[r2SCAN+rVV10] KNa2AcBi2Se6 (space group C2/m, No. 12): volume = 29.0 Å³/atom